Task: estimate the r²SCAN+rVV10 result for one N2 molecule in Y2Si2O7 in the amorphous state (guest in the most stable position of one cell, its centre 2.34 Å from the nearest atom of the empty glass, nearest guest–host pair N–O at 2.45 Å) (remark: not checked against measurements; a learned potential made the glass).
Answer: solution energy (from the free gas, negative if bound) 0.48 eV and zero-point correction to the solution energy 0.07 eV

Task: estimate the r²SCAN result for titanium incorporated on the tantalum sublattice (TiTa) in Ta4N5 (space group #87) (rich limits from the elemental reference phases or the onset of spontaneous vacancy formation, neglecting secondary compound phases) (remark: not checked against measurements).
Answer: solution energy (Ta-rich, Ti from bulk Ti) -1.54 eV and solution energy (N-rich, Ti from bulk Ti) -3.50 eV

Q: What does optB86b-vdW on r²SCAN geometries give for potassium incorporated on the silicon sublattice (KSi) in pentatitanium trisilicide (Ti5Si3) (space group #193) (rich limits from the elemental reference phases or the onset of spontaneous vacancy formation, neglecting secondary compound phases) (remark: not checked against measurements)?
A: The solution energy (Ti-rich, K from bulk K) is 5.62 eV and the solution energy (Si-rich, K from bulk K) is 7.69 eV.

Task: estimate the r²SCAN result for F trapped at a vacancy of Ru in RuO2 (space group P42/mnm) (F next to 2 Ru and 2 O, host O displaced off the lattice sites, including the vacancy's formation, F taken from HF with release of H2, removed Ru referred to the pure element) (remark: not checked against measurements; run without spin, though r2SCAN would give the crystal moments).
Answer: solution energy (without zero-point energy) 6.22 eV and solution energy (with zero-point energy) 6.17 eV

Q: What does rev-vdW-DF2 on r²SCAN+rVV10 geometries give for one NH3 molecule in amorphous SiOₓ with x = 1.75 (modelled as Si40O70) (at one cell's lowest site, centred 2.69 Å from the nearest atom of the undisturbed glass, closest contact N to Si 2.46 Å) (remark: not checked against measurements; the glass is a bond-switching model)?
A: The solution energy (from the free gas, negative if bound) is -0.67 eV.

Task: estimate the rev-vdW-DF2 on r²SCAN+rVV10 geometries result for one H2O molecule in amorphous GeS2 (at one cell's lowest site, centred 1.95 Å from the nearest atom of the undisturbed glass, closest contact O to Ge 1.94 Å) (remark: not checked against measurements; a learned potential made the glass; bonds of the glass change).
Answer: solution energy (from the free gas, negative if bound) -0.69 eV

Task: estimate the HSE06 on r²SCAN geometries result for an interstitial Fe atom in amorphous hydrogenated silicon nitride, a-SiN:H, containing 20 at.% H (charge state +3, E_F at midgap, averaged over the lowest-energy site of each cell) (remark: not checked against measurements; the glass is a bond-switching model; the guest binds to a flaw of the glass in some cells).
Answer: solution energy (against a free Fe atom) 1.41 eV

Q: What does RPBE on r²SCAN geometries give for potassium incorporated on the gold sublattice (KAu) in purple gold (AuAl2) (space group #225) (remark: not checked against measurements)?
A: The solution energy (against bulk K and bulk Au) is 5.29 eV.

Task: estimate the r²SCAN result for sodium in an interstitial position (Na_i) in rhodium silicide (RhSi) (space group #62) (remark: not checked against measurements; it pushes an atom of Si off its site).
Answer: solution energy (against bulk Na) 4.39 eV

Task: estimate the r²SCAN result for antimony incorporated on the molybdenum sublattice (SbMo) in Mo3Al (space group #223) (rich limits from the elemental reference phases or the onset of spontaneous vacancy formation, neglecting secondary compound phases) (remark: not checked against measurements).
Answer: solution energy (Mo-rich, Sb from bulk Sb) 2.54 eV and solution energy (Al-rich, Sb from bulk Sb) 2.20 eV

Task: estimate the r²SCAN result for interstitial Ir in a-C:H (36 at.% H) (for q = 0, averaged over cells with only the lowest-energy site of each counted) (remark: not checked against measurements; the glass is a bond-switching model; charge or spin leaves the guest in some cells).
Answer: solution energy (against bulk Ir) 1.97 eV and solution energy (against a free Ir atom) -5.13 eV

Q: What does PBEsol on r²SCAN geometries give for Ca on Ta's site in Ta2N (space group P-31m) (rich limits set by the pure elements or spontaneous vacancies, ignoring other compounds) (remark: not checked against measurements)?
A: The solution energy (Ta-rich, Ca from bulk Ca) is 1.47 eV and the solution energy (N-rich, Ca from bulk Ca) is -0.11 eV.

Q: What does r²SCAN give for silver incorporated on the tantalum sublattice (AgTa) in tantalum mononitride (TaN) (space group #189) (most stable of the symmetry-inequivalent sites) (remark: not checked against measurements; may not be converged with the cell's size)?
A: The solution energy (against bulk Ag and bulk Ta) is 4.73 eV.

Task: estimate the PBEsol on r²SCAN geometries result for interstitial Sn in amorphous Ta3N5 (charge state +2, E_F at midgap, averaged over the lowest-energy site of each cell) (remark: not checked against measurements; a learned potential made the glass).
Answer: solution energy (against bulk Sn) -1.05 eV and solution energy (against a free Sn atom) -4.62 eV

Task: estimate the RPBE on r²SCAN geometries result for tin incorporated on the zirconium sublattice (SnZr) in zirconium monocarbide (ZrC) (space group #225) (remark: not checked against measurements).
Answer: solution energy (against bulk Sn and bulk Zr) 5.71 eV

Q: What does r²SCAN give for gallium incorporated on the silicon sublattice (GaSi) in trinickel silicide (Ni3Si) (space group #221) (remark: not checked against measurements)?
A: The solution energy (against bulk Ga and bulk Si) is 0.60 eV.

Task: estimate the HSE06 on r²SCAN geometries result for interstitial Sn in amorphous SiOCN containing 11% H (for q = 0, averaged over cells with only the lowest-energy site of each counted) (remark: not checked against measurements; the glass is a bond-switching model).
Answer: solution energy (against a free Sn atom) -1.61 eV

Task: estimate the RPBE on r²SCAN geometries result for iridium incorporated on the titanium sublattice (IrTi) in RuTi (space group #221) (remark: not checked against measurements).
Answer: solution energy (against bulk Ir and bulk Ti) 2.41 eV

Task: estimate the DD-PBE0 on r²SCAN geometries result for an extra Mo atom in amorphous SrTiO3 (charge 0, mean over cells' lowest sites) (remark: not checked against measurements; a learned potential made the glass; an electronic state is unsure).
Answer: solution energy (against a free Mo atom) -2.30 eV

Task: estimate the r²SCAN+rVV10 on rescaled r²SCAN geometries result for interstitial C in TiN (space group Fm-3m) (most stable site, C taken from CH4 with release of H2) (remark: not checked against measurements).
Answer: solution energy (without zero-point energy) 6.92 eV and solution energy (with zero-point energy from r2SCAN) 6.38 eV

Q: What does r²SCAN give for palladium incorporated on the aluminum sublattice (PdAl) in ScAl (space group #221) (rich limits from the elemental reference phases or the onset of spontaneous vacancy formation, neglecting secondary compound phases) (remark: not checked against measurements)?
A: The solution energy (Sc-rich, Pd from bulk Pd) is -1.61 eV and the solution energy (Al-rich, Pd from bulk Pd) is -0.63 eV.

Q: What does PBEsol on r²SCAN geometries give for tin incorporated on the aluminum sublattice (SnAl) in Ni2Al3 (space group #164) (lowest-energy inequivalent site, rich limits bounded by the elemental phases or spontaneous vacancy formation, competing compounds not considered) (remark: not checked against measurements)?
A: The solution energy (Ni-rich, Sn from bulk Sn) is -0.42 eV and the solution energy (Al-rich, Sn from bulk Sn) is 0.61 eV.

Task: estimate the r²SCAN result for germanium incorporated on the nitrogen sublattice (GeN) in Nb4N3 (space group #139) (lowest-energy inequivalent site, rich limits bounded by the elemental phases or spontaneous vacancy formation, competing compounds not considered) (remark: not checked against measurements).
Answer: solution energy (Nb-rich, Ge from bulk Ge) 3.45 eV and solution energy (N-rich, Ge from bulk Ge) 5.62 eV

Task: estimate the PBEsol on rescaled r²SCAN geometries result for iodine in an interstitial position (I_i) in OsAl (space group #221) (ground-state site, kick-out geometry with I on the Al site, I neighbors: 8 Os and 7 Al, matrix Al shifted off-lattice, I source gas: I2) (remark: not checked against measurements; the lowest interstitial has a host atom off its site, which may take a high barrier to reach; the small cell strains the interstitial, raising its energy).
Answer: solution energy (without zero-point energy) 9.66 eV and solution energy (with zero-point energy from r2SCAN) 9.69 eV

Q: What does PBEsol on r²SCAN geometries give for interstitial Ni in amorphous Zn2SiO4 (charge state +1, E_F at midgap, averaged over the lowest-energy site of each cell) (remark: not checked against measurements; a learned potential made the glass)?
A: The solution energy (against bulk Ni) is 0.98 eV and the solution energy (against a free Ni atom) is -4.48 eV.

Task: estimate the r²SCAN+rVV10 on rescaled r²SCAN geometries result for oxygen in an interstitial position (O_i) in vanadium aluminum carbide (V2AlC) (space group #194) (ground-state configuration, O adjacent to 3 Al and 2 V, for H2O reacting to give dissolved O and free H2) (remark: not checked against measurements).
Answer: solution energy (without zero-point energy) -0.96 eV and solution energy (with zero-point energy from r2SCAN) -1.17 eV

Task: estimate the PBEsol on r²SCAN geometries result for beryllium in an interstitial position (Be_i) in molybdenum mononitride (MoN) (space group #62) (remark: not checked against measurements; the perfect host can distort, which makes this less sure).
Answer: solution energy (against bulk Be) 2.00 eV

Task: estimate the RPBE on r²SCAN geometries result for beryllium incorporated on the aluminum sublattice (BeAl) in platinum dialuminide (PtAl2) (space group #225) (remark: not checked against measurements).
Answer: solution energy (against bulk Be and bulk Al) 1.16 eV

Task: estimate the optB86b-vdW on r²SCAN geometries result for titanium in an interstitial position (Ti_i) in molybdenum phosphide (MoP) (space group #187) (remark: not checked against measurements).
Answer: solution energy (against bulk Ti) 5.51 eV

Q: What does PBEsol on r²SCAN geometries give for interstitial Pd in WN (space group Pm-3m) (remark: not checked against measurements; it pushes an atom of W off its site)?
A: The solution energy (against bulk Pd) is 3.45 eV.

Q: What does r²SCAN give for interstitial Co in amorphous ZrSiO4 (charge state -1, E_F at midgap, averaged over the lowest-energy site of each cell) (remark: not checked against measurements; a learned potential made the glass)?
A: The solution energy (against bulk Co) is 3.86 eV and the solution energy (against a free Co atom) is -0.77 eV.

Task: estimate the r²SCAN result for palladium in an interstitial position (Pd_i) in Ta4N3 (space group #139) (rock-salt (B1) derivative with ordered vacancies) (remark: not checked against measurements; the ideal crystal is unstable in this method).
Answer: solution energy (against bulk Pd) 4.83 eV